* the gas-phase dissociation WO(OH) → WO + OH: r2SCAN-D4//ωB97X-D3(BJ) (remark: not checked against measurements; a ground state's spin is unsure) bond dissociation energy at 0 K 5.24 eV
* gaseous Hf(OMe)4(NCMe), name: (acetonitrile)tetramethoxohafnium: r2SCAN-D4//ωB97X-D3(BJ) (remark: not checked against measurements) IE_v 7.92 eV, IE_ad 7.60 eV, adiabatic electron affinity EA_ad 0.51 eV, vertical electron detachment energy of the anion 2.18 eV
* reaction RhCp(CO)2* → RhCp(CO)* + CO* on Al/Rh-terminated RhAl(110): RPBE//rev-vdW-DF2 reaction barrier measured from the adsorbed reactant 0.17 eV, transition-state energy referenced to the vapour-phase reactant -0.87 eV
* reaction Ru(tmm)(CO)3* + O* → Ru(CO)3* + CH2C(CH2)CH2O* on Ru(0001), tmm: trimethylenemethane: harmonic transition-state theory on RPBE//rev-vdW-DF2 (remark: DFT didn't follow the whole path) log10 of the forward rate constant in site⁻¹ s⁻¹ at 200 °C and unit coverages -8.3, log10 of the forward rate constant in site⁻¹ s⁻¹ at 300 °C and unit coverages -4.6, log10 of the forward rate constant in site⁻¹ s⁻¹ at 400 °C and unit coverages -2.0, lg(k_rev/s⁻¹) at 300 °C, site-normalised, unit coverages -1.6